At the DFT (PBEsol) level, the point defect As_Sc in thortveitite (scandium disilicate) [C2/m] (site fraction 1/8) shows a lattice constant a of 6.515 Å, a lattice parameter b of 8.504 Å, a c-axis lattice parameter of 4.671 Å, a doped-site bond distance d_avg, averaged over the 6 nearest neighbours of 2.162 Å and a relative change in volume per atom of 0.341 %.
According to MACE-MPA-0 (machine-learned potential), Sb substituting for Sn in Pb3SnSe2Te2 [P4mm] (1 in 4) (remark: doubtful: it includes the strain energy of another functional's geometry) has a ΔE_sub of 0.64 eV.
At the r2SCAN meta-GGA level, the (100) surface of La3Ni7Cu2 [C2/m] (4.1 Å film) shows an average nearest-neighbor distance ⟨dNN⟩ of 2.493 Å, a slab thickness between the outermost nuclei of 3.082 Å and a minimum interatomic distance of 2.333 Å.
According to DFT-LDA, Ba2Hf2ZrO8 [C2/m] has a theoretical electronic band gap of 3.97 eV.
At the DFT (PBEsol) level, the hexagonal Cu₃Si₂Sr(101̄0) surface [P6₃/mmc] (film thickness 3.5 Å) shows a surface energy per unit area of 1.31 J/m2.
According to SevenNet-l3i5 (machine-learned potential), IrP2 [P21/c] has a formation energy of -0.74 eV per atom.
At the r2SCAN+SOC level, the (110) surface of Cu2HgSiS2Se2 [Fmm2] (5.6 Å film) (remark: doubtful: it includes the strain energy of another functional's geometry) shows a surface energy per unit area of 0.34 J/m2.
At the r2SCAN+rVV10+SOC level, cubic GePtRh [F4̄3m] shows a DOS within ~0.4 eV of EF of 0.341 states/eV per atom.